DFT (PBEsol) run on LuYS₃ (Cmcm, orthorhombic), (110) slab, d_slab = 14.3 Å finished: ionisation energy = 5.30 eV
DFT (PBEsol) run on Ga₂InSb₃ (Cmc2₁, orthorhombic), (010) slab, d_slab = 11.4 Å finished: ionisation energy = 4.46 eV